- Ti(OEt)4 adsorbed on hydroxylated α-Al2O3(0001), with 15.3 bridging OH per nm², adsorbed without dissociation, 0.73/nm²: ωB97M-V//r2SCAN+rVV10 (remark: not checked against measurements; counts from the monomer, though the vapour can be largely dimers) ΔE_ads (negative means binding) -1.65 eV
- pyrrole adsorbed on dried amorphous SiO2, with strained, exposed Si and 1.4 free OH per nm², adsorbed without dissociation, 0.69/nm²: HSE06-D3//r2SCAN+rVV10 (remark: the same calculation in r2SCAN+rVV10 missed its lab check; one small patch, and a learned potential made the glass; the surface is metastable, as it has a lower form) ΔE_ads (negative means binding) -0.88 eV
- atomic nitrogen on the bare Ir(111) surface, surface concentration 0.98E14 cm-2: vdW-DF2 (remark: the same calculation in r2SCAN+rVV10 missed its lab check) ΔE_ads (negative means binding) -4.93 eV, adsorption energy using one-half the total energy of free N2 as the zero 0.19 eV
- HfCl4 on an a-Si3N4 slab with 4.3 F and 4.3 NH groups per nm², adsorbed without dissociation, 0.86/nm²: RPA+rSE@PBEsol//r2SCAN+rVV10 (remark: not checked against measurements; one small patch, and a learned potential made the glass; the surface is metastable, as it has a lower form) ΔE_ads (negative means binding) -1.00 eV
- nitrogen adatom on the clean In0.5Ga0.5As (110) surface, surface concentration 0.69E14 cm-2: HSE06-D3//r2SCAN+rVV10 (remark: the same calculation in r2SCAN+rVV10 missed its lab check; the alloy is an ordered stand-in; a bond of the surface opens) ΔE_ads (negative means binding) -2.97 eV, adsorption energy using one-half the total energy of free N2 as the zero 1.93 eV
- Si2H6 adsorbed on Si-terminated tetragonal MoSi2(112) precovered with 4.0 N(CH3)2 per nm², slab area 1.24 × 10⁻¹⁴ cm² per cell: optB88-vdW//rev-vdW-DF2 (remark: the same calculation in rev-vdW-DF2 missed its lab check on clean surfaces) binding energy to the surface (negative if bound) -0.46 eV, ΔΔE_ads vs. clean surface (positive = weaker binding) 0.00 eV
- benzene adsorbed on TiN(111), with a full layer of O in the places of the next N, adsorbed without dissociation, 1.08/nm²: vdW-DF2 (remark: not checked against measurements; an idealized termination) ΔE_ads (negative means binding) -0.45 eV
- acetone adsorbed on hydroxylated monoclinic ZrO2(-111), with 4.5 bridging OH per nm², adsorbed without dissociation, 0.75/nm²: r2SCAN+rVV10 (remark: not checked against measurements; a bond of the surface opens) ΔE_ads (negative means binding) -1.35 eV
- GaEt3 adsorbed on bare Ge(100), with buckled dimers (p(2×2)), adsorbed without dissociation, 0.78/nm²: ωB97M-V//r2SCAN+rVV10 (remark: the same calculation in r2SCAN+rVV10 missed its lab check; at best metastable, as a reacted form is lower in r2SCAN+rVV10) ΔE_ads (negative means binding) -1.21 eV
- HCOOH on a free-standing MoS2 monolayer, adsorbed without dissociation, 0.72/nm²: RPBE-D3//r2SCAN+rVV10 (remark: not checked against measurements) ΔE_ads (negative means binding) -0.23 eV
- clean c-TaN(100) substrate, distorted, after B2H6 adsorption, adsorbed without dissociation, 0.65/nm²: rev-vdW-DF2 (remark: the same calculation in r2SCAN+rVV10 missed its lab check; the thin slab distorts; the surface is metastable, as it has a lower form; at best metastable, as a reacted form is lower in r2SCAN+rVV10) ΔE_ads (negative means binding) -0.58 eV
- Si-terminated C54-TiSi2(111) surface with adsorbed cyclo[CH2CH2CH2CH2CHCH]: RPBE//rev-vdW-DF2 (remark: the same calculation in rev-vdW-DF2 missed its lab check) binding energy to the surface (negative if bound) 0.23 eV, formation energy relative to CH4(g) and H2(g) 6.25 eV
- CH2NCCH adsorbed on the Ni/Si termination of NiSi(111): r2SCAN+rVV10//rev-vdW-DF2 (remark: the same calculation in rev-vdW-DF2 missed its lab check) binding energy to the surface (negative if bound) -4.25 eV, formation energy relative to CH4(g), NH3(g) and H2(g) 3.78 eV
- cod adsorbed on Al/Ir-terminated IrAl(110), cod: 1,5-cyclooctadiene: r2SCAN+rVV10//rev-vdW-DF2 (remark: the same calculation in rev-vdW-DF2 missed its lab check) binding energy to the surface (negative if bound) -2.23 eV, formation energy relative to CH4(g) and H2(g) 6.98 eV
- SiHCl3 on Mo(110): optB88-vdW//rev-vdW-DF2 (remark: the same calculation in rev-vdW-DF2 missed its lab check; some starts fell apart, so it may be short-lived) binding energy to the surface (negative if bound) -0.66 eV, formation energy relative to HCl(g), SiH4(g) and H2(g) -3.16 eV
- PH3 on Si(111) terminated by one H atom per surface Si atom, adsorbed without dissociation, 0.87/nm²: HSE06-D3//r2SCAN+rVV10 (remark: not checked against measurements) ΔE_ads (negative means binding) -0.20 eV
- CF2 adsorbed on bare bixbyite-structured Y2O3(111), adsorbed without dissociation, 0.52/nm²: r2SCAN+rVV10 (remark: not checked against measurements; at best metastable, as a reacted form is lower in r2SCAN+rVV10) ΔE_ads (negative means binding) -2.34 eV
- OH adsorbed on amorphous Si2N2O with 1.7 NH2, 3.4 OH and 3.4 NH per nm², coverage 0.85 per nm², intact: rev-vdW-DF2//r2SCAN+rVV10 (remark: not checked against measurements; one small patch, and a learned potential made the glass; the surface is metastable, as it has a lower form; a bond of the surface opens) ΔE_ads (negative means binding) -2.46 eV
- adsorbed WF6 on clean CoSi2(111) with a Si–Co–Si triple layer as the outermost layer, adsorbed without dissociation, 0.91/nm²: r2SCAN+rVV10 in VASP (remark: not checked against measurements; at best metastable, as a reacted form is lower in r2SCAN+rVV10) ΔE_ads (negative means binding) -0.30 eV
- H2S adsorbed on zinc-blende ZnS(110), with one H2S for each top Zn, a third of them split into SH and H, coverage 0.82 per nm², intact: rev-vdW-DF2//r2SCAN+rVV10 (remark: not checked against measurements) ΔE_ads (negative means binding) -0.27 eV
- NF3 adsorbed on Ru(0001), with a quarter layer of O in hcp hollows (2×2), coverage 0.99 per nm², intact: r2SCAN+rVV10 (remark: not checked against measurements; at best metastable, as a reacted form is lower in r2SCAN+rVV10) ΔE_ads (negative means binding) -0.71 eV
- atomic O adsorbed on hydroxylated monoclinic HfO2(-111), with 2.3 terminal OH and 2.3 bridging OH per nm², surface concentration 0.76E14 cm-2: rev-vdW-DF2//r2SCAN+rVV10 (remark: not checked against measurements) ΔE_ads (negative means binding) -2.84 eV, adsorption energy using one-half the total energy of free O2 as the zero 0.24 eV
- MeNH2 adsorbed on Si0.5Ge0.5(100)-(2×1), with one H on each dimer atom, adsorbed without dissociation, 0.82/nm²: RPA+rSE@PBEsol//r2SCAN+rVV10 (remark: not checked against measurements; one random arrangement of the alloy) ΔE_ads (negative means binding) -0.34 eV
- TiCpCl3 adsorbed on Al-terminated γ-TiAl(110): RPBE//rev-vdW-DF2 (remark: the same calculation in rev-vdW-DF2 missed its lab check; may include the slab's own magnetism) binding energy to the surface (negative if bound) -0.22 eV, E_form using solid Ti and CH4, HCl and H2 gases as references 1.88 eV